Relaxed structures from a DFT study of an uncharged 180° domain wall in an SnS-type monolayer of GeS; at +2% strain along the armchair axis with the other axis held

They can include metastable forms, forms that only their symmetry keeps from distorting, and reference structures, such as a clean host or a free molecule. Many lattices were held, and may come from another functional.

A free-standing sheet (12 Ge and 12 S atoms), relaxed in r2SCAN+rVV10:
24
Lattice="4.6879 0 0 0 21.2092 0 0 0 17" pbc="T T F"
Ge 3.231 1.863 7.248
Ge 3.231 8.742 7.248
Ge 1.883 12.468 7.248
Ge 1.883 19.346 7.248
S 0.213 0 7.29
Ge 3.399 5.302 7.26
S 0.213 10.605 7.29
Ge 1.715 15.907 7.26
S 0.292 3.539 7.559
S 0.292 7.065 7.559
S 0.134 14.144 7.559
S 0.134 17.67 7.559
S 2.571 1.691 9.514
S 2.672 5.302 9.549
S 2.571 8.913 9.514
S 2.543 12.296 9.514
S 2.442 15.907 9.549
S 2.543 19.518 9.514
Ge 0.213 0 9.576
Ge 0.213 10.605 9.576
Ge 1.08 3.529 9.842
Ge 1.08 7.076 9.842
Ge 4.034 14.133 9.842
Ge 4.034 17.681 9.842

A free-standing sheet (12 Ge and 12 S atoms), relaxed in r2SCAN+rVV10:
24
Lattice="4.6879 0 0 0 21.2092 0 0 0 17" pbc="T T F"
Ge 2.924 1.767 7.201
Ge 2.924 5.302 7.201
Ge 2.924 8.837 7.201
Ge 2.924 12.372 7.201
Ge 2.924 15.907 7.201
Ge 2.924 19.442 7.201
S 4.534 0 7.506
S 4.534 3.535 7.506
S 4.534 7.07 7.506
S 4.534 10.605 7.506
S 4.534 14.139 7.506
S 4.534 17.674 7.506
S 2.19 1.767 9.494
S 2.19 5.302 9.494
S 2.19 8.837 9.494
S 2.19 12.372 9.494
S 2.19 15.907 9.494
S 2.19 19.442 9.494
Ge 0.58 0 9.799
Ge 0.58 3.535 9.799
Ge 0.58 7.07 9.799
Ge 0.58 10.605 9.799
Ge 0.58 14.139 9.799
Ge 0.58 17.674 9.799

A free-standing sheet (12 Ge and 12 S atoms), relaxed in r2SCAN+rVV10:
24
Lattice="4.6879 0 0 0 21.2092 0 0 0 17" pbc="T T F"
Ge 3.492 1.875 6.999
Ge 1.622 12.479 6.999
Ge 3.513 5.348 7.176
Ge 1.601 15.953 7.176
Ge 3.432 8.871 7.285
Ge 1.682 19.475 7.285
S 0.476 3.595 7.401
S 4.638 14.2 7.401
S 0.403 7.102 7.535
S 0.023 17.707 7.535
S 0.41 10.535 7.762
S 0.017 21.139 7.762
S 2.754 1.837 9.238
S 2.36 12.442 9.238
S 2.747 5.27 9.465
S 2.367 15.874 9.465
S 2.82 8.777 9.599
S 2.294 19.381 9.599
Ge 1.088 3.501 9.715
Ge 4.026 14.106 9.715
Ge 1.169 7.024 9.824
Ge 3.945 17.628 9.824
Ge 1.148 10.497 10.001
Ge 3.966 21.102 10.001

A free-standing sheet (20 Ge and 20 S atoms), relaxed in r2SCAN+rVV10:
40
Lattice="4.6879 0 0 0 35.3486 0 0 0 17" pbc="T T F"
Ge 3.24 1.88 7.221
Ge 3.409 5.355 7.234
Ge 3.409 8.837 7.242
Ge 3.409 12.32 7.234
Ge 3.24 15.795 7.221
Ge 1.874 19.554 7.221
Ge 1.705 23.029 7.234
Ge 1.705 26.511 7.242
Ge 1.705 29.994 7.234
Ge 1.874 33.469 7.221
S 0.213 0 7.265
S 0.213 17.674 7.265
S 0.293 3.57 7.535
S 0.34 7.092 7.544
S 0.34 10.582 7.544
S 0.293 14.104 7.535
S 0.133 21.245 7.535
S 0.086 24.767 7.544
S 0.086 28.256 7.544
S 0.133 31.778 7.535
Ge 0.213 0 9.549
S 2.578 1.705 9.485
S 2.679 5.334 9.526
S 2.677 8.837 9.541
S 2.679 12.341 9.526
S 2.578 15.969 9.485
Ge 0.213 17.674 9.549
S 2.536 19.379 9.485
S 2.435 23.008 9.526
S 2.437 26.511 9.541
S 2.435 30.015 9.526
S 2.536 33.644 9.485
Ge 1.092 3.549 9.814
Ge 1.064 7.082 9.844
Ge 1.064 10.592 9.844
Ge 1.092 14.126 9.814
Ge 4.022 21.223 9.814
Ge 4.05 24.757 9.844
Ge 4.05 28.266 9.844
Ge 4.022 31.8 9.814

A free-standing sheet (20 Ge and 20 S atoms), relaxed in r2SCAN+rVV10:
40
Lattice="4.6879 0 0 0 35.3486 0 0 0 17" pbc="T T F"
Ge 2.924 1.767 7.201
Ge 2.924 5.302 7.201
Ge 2.924 8.837 7.201
Ge 2.924 12.372 7.201
Ge 2.924 15.907 7.201
Ge 2.924 19.442 7.201
Ge 2.924 22.977 7.201
Ge 2.924 26.511 7.201
Ge 2.924 30.046 7.201
Ge 2.924 33.581 7.201
S 4.534 0 7.506
S 4.534 3.535 7.506
S 4.534 7.07 7.506
S 4.534 10.605 7.506
S 4.534 14.139 7.506
S 4.534 17.674 7.506
S 4.534 21.209 7.506
S 4.534 24.744 7.506
S 4.534 28.279 7.506
S 4.534 31.814 7.506
S 2.19 1.767 9.494
S 2.19 5.302 9.494
S 2.19 8.837 9.494
S 2.19 12.372 9.494
S 2.19 15.907 9.494
S 2.19 19.442 9.494
S 2.19 22.977 9.494
S 2.19 26.511 9.494
S 2.19 30.046 9.494
S 2.19 33.581 9.494
Ge 0.58 0 9.799
Ge 0.58 3.535 9.799
Ge 0.58 7.07 9.799
Ge 0.58 10.605 9.799
Ge 0.58 14.139 9.799
Ge 0.58 17.674 9.799
Ge 0.58 21.209 9.799
Ge 0.58 24.744 9.799
Ge 0.58 28.279 9.799
Ge 0.58 31.814 9.799

A free-standing sheet (20 Ge and 20 S atoms), relaxed in r2SCAN+rVV10:
40
Lattice="4.6879 0 0 0 35.3486 0 0 0 17" pbc="T T F"
Ge 3.491 1.879 7.008
Ge 1.623 19.553 7.008
Ge 3.519 5.361 7.147
Ge 1.596 23.036 7.147
Ge 3.509 8.862 7.192
Ge 3.517 12.368 7.226
Ge 1.605 26.536 7.192
Ge 1.597 30.042 7.226
Ge 3.446 15.905 7.298
Ge 1.668 33.579 7.298
S 0.481 3.605 7.39
S 4.633 21.28 7.39
S 0.437 7.109 7.479
S 0.439 10.608 7.511
S 4.677 24.783 7.479
S 4.675 28.283 7.511
S 0.414 14.131 7.564
S 0.012 31.805 7.564
S 0.418 17.589 7.752
S 0.008 35.263 7.752
S 2.762 1.853 9.248
S 2.352 19.527 9.248
S 2.758 5.311 9.436
S 2.356 22.985 9.436
S 2.783 8.833 9.489
S 2.781 12.333 9.521
S 2.331 26.508 9.489
S 2.333 30.007 9.521
S 2.825 15.836 9.61
S 2.289 33.511 9.61
Ge 1.102 3.537 9.702
Ge 4.012 21.212 9.702
Ge 1.173 7.074 9.774
Ge 1.165 10.58 9.808
Ge 3.941 24.748 9.774
Ge 3.949 28.254 9.808
Ge 1.175 14.081 9.853
Ge 3.939 31.755 9.853
Ge 1.147 17.563 9.992
Ge 3.967 35.237 9.992

A free-standing sheet (12 Ge and 12 S atoms), relaxed in PBEsol:
24
Lattice="4.112 0 0 0 22.4169 0 0 0 17" pbc="T T F"
S 0.187 0 7.306
Ge 2.52 1.887 7.331
Ge 2.686 5.604 7.297
Ge 2.52 9.321 7.331
S 0.187 11.208 7.306
Ge 1.966 13.095 7.331
Ge 1.8 16.813 7.297
Ge 1.966 20.53 7.331
S 0.233 3.728 7.362
S 0.233 7.48 7.362
S 0.14 14.937 7.362
S 0.14 18.689 7.362
Ge 0.187 0 9.64
S 2.303 5.604 9.637
Ge 0.187 11.208 9.64
S 2.183 16.813 9.637
S 2.265 1.851 9.666
Ge 0.595 3.745 9.701
Ge 0.595 7.464 9.701
S 2.265 9.357 9.666
S 2.22 13.06 9.666
Ge 3.891 14.953 9.701
Ge 3.891 18.672 9.701
S 2.22 20.565 9.666

A free-standing sheet (12 Ge and 12 S atoms), relaxed in PBEsol:
24
Lattice="4.112 0 0 0 22.4169 0 0 0 17" pbc="T T F"
Ge 2.442 1.868 7.28
Ge 2.442 5.604 7.28
Ge 2.442 9.34 7.28
Ge 2.442 13.077 7.28
Ge 2.442 16.813 7.28
Ge 2.442 20.549 7.28
S 4.1 0 7.376
S 4.1 3.736 7.376
S 4.1 7.472 7.376
S 4.1 11.208 7.376
S 4.1 14.945 7.376
S 4.1 18.681 7.376
S 2.044 1.868 9.624
S 2.044 5.604 9.624
S 2.044 9.34 9.624
S 2.044 13.077 9.624
S 2.044 16.813 9.624
S 2.044 20.549 9.624
Ge 0.386 0 9.72
Ge 0.386 3.736 9.72
Ge 0.386 7.472 9.72
Ge 0.386 11.208 9.72
Ge 0.386 14.945 9.72
Ge 0.386 18.681 9.72

A free-standing sheet (12 Ge and 12 S atoms), relaxed in PBEsol:
24
Lattice="4.112 0 0 0 22.4169 0 0 0 17" pbc="T T F"
S 0.154 0.001 7.318
Ge 2.446 1.897 7.348
S 0.222 3.726 7.348
Ge 2.678 5.618 7.296
Ge 2.591 9.338 7.312
S 0.219 11.209 7.318
Ge 2.04 13.106 7.348
S 0.152 14.935 7.348
Ge 1.808 16.826 7.296
Ge 1.894 20.546 7.312
S 0.244 7.478 7.365
S 0.13 18.687 7.365
S 2.3 5.598 9.635
S 2.186 16.807 9.635
S 2.275 1.867 9.682
Ge 0.535 3.739 9.688
Ge 0.621 7.459 9.704
S 2.278 9.35 9.652
Ge 0.39 11.179 9.652
S 2.21 13.076 9.682
Ge 3.95 14.948 9.688
Ge 3.864 18.667 9.704
S 2.208 20.559 9.652
Ge 4.096 22.388 9.652

A free-standing sheet (20 Ge and 20 S atoms), relaxed in PBEsol:
40
Lattice="4.112 0 0 0 37.3616 0 0 0 17" pbc="T T F"
S 0.187 0 7.303
Ge 2.531 1.895 7.329
Ge 2.71 5.623 7.288
Ge 2.724 9.34 7.282
Ge 2.71 13.058 7.288
Ge 2.531 16.785 7.329
S 0.187 18.681 7.303
Ge 1.955 20.576 7.329
Ge 1.776 24.303 7.288
Ge 1.762 28.021 7.282
Ge 1.776 31.739 7.288
Ge 1.955 35.466 7.329
S 0.239 3.738 7.366
S 0.272 7.479 7.375
S 0.272 11.202 7.375
S 0.239 14.942 7.366
S 0.135 22.419 7.366
S 0.102 26.16 7.375
S 0.102 29.883 7.375
S 0.135 33.623 7.366
Ge 0.187 0 9.637
S 2.318 5.613 9.631
S 2.33 9.34 9.627
S 2.318 13.067 9.631
Ge 0.187 18.681 9.637
S 2.167 24.294 9.631
S 2.156 28.021 9.627
S 2.167 31.748 9.631
S 2.268 1.857 9.663
Ge 0.611 3.757 9.705
Ge 0.665 7.481 9.72
Ge 0.665 11.199 9.72
Ge 0.611 14.924 9.705
S 2.268 16.824 9.663
S 2.218 20.538 9.663
Ge 3.875 22.438 9.705
Ge 3.821 26.162 9.72
Ge 3.821 29.88 9.72
Ge 3.875 33.605 9.705
S 2.218 35.505 9.663

A free-standing sheet (20 Ge and 20 S atoms), relaxed in PBEsol:
40
Lattice="4.112 0 0 0 37.3616 0 0 0 17" pbc="T T F"
Ge 2.442 1.868 7.28
Ge 2.442 5.604 7.28
Ge 2.442 9.34 7.28
Ge 2.442 13.077 7.28
Ge 2.442 16.813 7.28
Ge 2.442 20.549 7.28
Ge 2.442 24.285 7.28
Ge 2.442 28.021 7.28
Ge 2.442 31.757 7.28
Ge 2.442 35.493 7.28
S 4.1 0 7.376
S 4.1 3.736 7.376
S 4.1 7.472 7.376
S 4.1 11.208 7.376
S 4.1 14.945 7.376
S 4.1 18.681 7.376
S 4.1 22.417 7.376
S 4.1 26.153 7.376
S 4.1 29.889 7.376
S 4.1 33.625 7.376
S 2.044 1.868 9.624
S 2.044 5.604 9.624
S 2.044 9.34 9.624
S 2.044 13.077 9.624
S 2.044 16.813 9.624
S 2.044 20.549 9.624
S 2.044 24.285 9.624
S 2.044 28.021 9.624
S 2.044 31.757 9.624
S 2.044 35.493 9.624
Ge 0.386 0 9.72
Ge 0.386 3.736 9.72
Ge 0.386 7.472 9.72
Ge 0.386 11.208 9.72
Ge 0.386 14.945 9.72
Ge 0.386 18.681 9.72
Ge 0.386 22.417 9.72
Ge 0.386 26.153 9.72
Ge 0.386 29.889 9.72
Ge 0.386 33.625 9.72

A free-standing sheet (20 Ge and 20 S atoms), relaxed in PBEsol:
40
Lattice="4.112 0 0 0 37.3616 0 0 0 17" pbc="T T F"
S 0.156 -0.002 7.318
Ge 2.447 1.899 7.348
S 0.225 3.731 7.349
Ge 2.693 5.629 7.289
Ge 2.723 9.347 7.28
Ge 2.716 13.066 7.286
Ge 2.602 16.799 7.311
S 0.218 18.679 7.318
Ge 2.039 20.58 7.348
S 0.149 22.412 7.349
Ge 1.792 24.31 7.289
Ge 1.762 28.028 7.28
Ge 1.77 31.747 7.286
Ge 1.884 35.48 7.311
S 0.27 7.482 7.369
S 0.273 11.207 7.375
S 0.249 14.94 7.373
S 0.104 26.163 7.369
S 0.101 29.888 7.375
S 0.125 33.62 7.373
S 2.305 5.609 9.627
S 2.329 9.342 9.625
S 2.326 13.066 9.631
S 2.181 24.29 9.627
S 2.157 28.022 9.625
S 2.16 31.747 9.631
S 2.274 1.87 9.682
Ge 0.546 3.75 9.689
Ge 0.66 7.483 9.714
Ge 0.667 11.202 9.72
Ge 0.637 14.92 9.711
S 2.281 16.818 9.651
Ge 0.391 18.65 9.652
S 2.212 20.551 9.682
Ge 3.94 22.431 9.689
Ge 3.826 26.164 9.714
Ge 3.818 29.883 9.72
Ge 3.848 33.601 9.711
S 2.205 35.499 9.651
Ge 4.095 37.331 9.652

A free-standing sheet (12 Ge and 12 S atoms), relaxed in LDA:
24
Lattice="4.0439 0 0 0 22.2894 0 0 0 17" pbc="T T F"
S 0.184 0 7.319
Ge 2.442 1.872 7.333
Ge 2.599 5.572 7.305
Ge 2.442 9.273 7.333
S 0.184 11.145 7.319
Ge 1.97 13.016 7.333
Ge 1.812 16.717 7.305
Ge 1.97 20.418 7.333
S 0.223 3.707 7.36
S 0.223 7.437 7.36
S 0.145 14.852 7.36
S 0.145 18.582 7.36
Ge 0.184 0 9.646
S 2.256 5.572 9.638
Ge 0.184 11.145 9.646
S 2.156 16.717 9.638
S 2.225 1.845 9.662
Ge 0.541 3.723 9.691
Ge 0.541 7.422 9.691
S 2.225 9.3 9.662
S 2.187 12.989 9.662
Ge 3.87 14.868 9.691
Ge 3.87 18.567 9.691
S 2.187 20.445 9.662

A free-standing sheet (12 Ge and 12 S atoms), relaxed in LDA:
24
Lattice="4.0439 0 0 0 22.2894 0 0 0 17" pbc="T T F"
Ge 2.39 1.857 7.288
Ge 2.39 5.572 7.288
Ge 2.39 9.287 7.288
Ge 2.39 13.002 7.288
Ge 2.39 16.717 7.288
Ge 2.39 20.432 7.288
S 4.043 0 7.377
S 4.043 3.715 7.377
S 4.043 7.43 7.377
S 4.043 11.145 7.377
S 4.043 14.86 7.377
S 4.043 18.575 7.377
S 2.021 1.857 9.623
S 2.021 5.572 9.623
S 2.021 9.287 9.623
S 2.021 13.002 9.623
S 2.021 16.717 9.623
S 2.021 20.432 9.623
Ge 0.368 0 9.712
Ge 0.368 3.715 9.712
Ge 0.368 7.43 9.712
Ge 0.368 11.145 9.712
Ge 0.368 14.86 9.712
Ge 0.368 18.575 9.712

A free-standing sheet (12 Ge and 12 S atoms), relaxed in LDA:
24
Lattice="4.0439 0 0 0 22.2894 0 0 0 17" pbc="T T F"
S 0.167 0.005 7.326
Ge 2.352 1.874 7.347
Ge 2.593 5.58 7.305
Ge 2.512 9.279 7.318
S 0.2 11.15 7.326
Ge 2.059 13.018 7.347
Ge 1.818 16.724 7.305
Ge 1.9 20.424 7.318
S 0.212 3.704 7.35
S 0.231 7.435 7.363
S 0.155 14.849 7.35
S 0.136 18.58 7.363
S 2.253 5.567 9.637
S 2.234 9.298 9.65
S 2.158 16.712 9.637
S 2.177 20.443 9.65
S 2.222 1.852 9.674
Ge 0.49 3.723 9.682
Ge 0.571 7.423 9.695
Ge 0.331 11.128 9.653
S 2.189 12.997 9.674
Ge 3.922 14.868 9.682
Ge 3.84 18.567 9.695
Ge 0.037 22.273 9.653

A free-standing sheet (20 Ge and 20 S atoms), relaxed in LDA:
40
Lattice="4.0439 0 0 0 37.149 0 0 0 17" pbc="T T F"
S 0.184 0 7.318
Ge 2.453 1.878 7.333
Ge 2.631 5.587 7.295
Ge 2.65 9.287 7.288
Ge 2.631 12.987 7.295
Ge 2.453 16.697 7.333
S 0.184 18.575 7.318
Ge 1.959 20.452 7.333
Ge 1.78 24.162 7.295
Ge 1.761 27.862 7.288
Ge 1.78 31.562 7.295
Ge 1.959 35.271 7.333
S 0.228 3.714 7.364
S 0.26 7.434 7.373
S 0.26 11.14 7.373
S 0.228 14.861 7.364
S 0.139 22.289 7.364
S 0.107 26.009 7.373
S 0.107 29.715 7.373
S 0.139 33.435 7.364
Ge 0.184 0 9.645
S 2.272 5.578 9.63
S 2.284 9.287 9.626
S 2.272 12.996 9.63
Ge 0.184 18.575 9.645
S 2.139 24.153 9.63
S 2.128 27.862 9.626
S 2.139 31.571 9.63
S 2.227 1.848 9.661
Ge 0.56 3.733 9.696
Ge 0.625 7.437 9.71
Ge 0.625 11.137 9.71
Ge 0.56 14.841 9.696
S 2.227 16.727 9.661
S 2.185 20.422 9.661
Ge 3.852 22.308 9.696
Ge 3.787 26.012 9.71
Ge 3.787 29.712 9.71
Ge 3.852 33.416 9.696
S 2.185 35.301 9.661

A free-standing sheet (20 Ge and 20 S atoms), relaxed in LDA:
40
Lattice="4.0439 0 0 0 37.149 0 0 0 17" pbc="T T F"
Ge 2.39 1.857 7.288
Ge 2.39 5.572 7.288
Ge 2.39 9.287 7.288
Ge 2.39 13.002 7.288
Ge 2.39 16.717 7.288
Ge 2.39 20.432 7.288
Ge 2.39 24.147 7.288
Ge 2.39 27.862 7.288
Ge 2.39 31.577 7.288
Ge 2.39 35.292 7.288
S 4.043 0 7.377
S 4.043 3.715 7.377
S 4.043 7.43 7.377
S 4.043 11.145 7.377
S 4.043 14.86 7.377
S 4.043 18.575 7.377
S 4.043 22.289 7.377
S 4.043 26.004 7.377
S 4.043 29.719 7.377
S 4.043 33.434 7.377
S 2.021 1.857 9.623
S 2.021 5.572 9.623
S 2.021 9.287 9.623
S 2.021 13.002 9.623
S 2.021 16.717 9.623
S 2.021 20.432 9.623
S 2.021 24.147 9.623
S 2.021 27.862 9.623
S 2.021 31.577 9.623
S 2.021 35.292 9.623
Ge 0.368 0 9.712
Ge 0.368 3.715 9.712
Ge 0.368 7.43 9.712
Ge 0.368 11.145 9.712
Ge 0.368 14.86 9.712
Ge 0.368 18.575 9.712
Ge 0.368 22.289 9.712
Ge 0.368 26.004 9.712
Ge 0.368 29.719 9.712
Ge 0.368 33.434 9.712

A free-standing sheet (20 Ge and 20 S atoms), relaxed in LDA:
40
Lattice="4.0439 0 0 0 37.149 0 0 0 17" pbc="T T F"
S 0.167 0.003 7.325
Ge 2.358 1.877 7.348
Ge 2.616 5.592 7.298
Ge 2.65 9.292 7.289
Ge 2.642 12.992 7.292
Ge 2.528 16.7 7.315
S 0.201 18.578 7.325
Ge 2.053 20.452 7.348
Ge 1.795 24.166 7.298
Ge 1.761 27.866 7.289
Ge 1.769 31.566 7.292
Ge 1.884 35.275 7.315
S 0.217 3.709 7.354
S 0.259 7.437 7.372
S 0.263 11.143 7.374
S 0.241 14.857 7.369
S 0.151 22.284 7.354
S 0.109 26.011 7.372
S 0.105 29.717 7.374
S 0.127 33.431 7.369
S 2.263 5.575 9.631
S 2.285 9.289 9.626
S 2.281 12.995 9.628
S 2.239 16.723 9.646
S 2.149 24.15 9.631
S 2.127 27.864 9.626
S 2.131 31.57 9.628
S 2.173 35.297 9.646
S 2.223 1.854 9.675
Ge 0.506 3.732 9.685
Ge 0.62 7.44 9.708
Ge 0.629 11.14 9.711
Ge 0.594 14.84 9.702
Ge 0.336 18.555 9.652
S 2.188 20.429 9.675
Ge 3.906 22.306 9.685
Ge 3.791 26.015 9.708
Ge 3.783 29.715 9.711
Ge 3.817 33.415 9.702
Ge 0.031 37.129 9.652
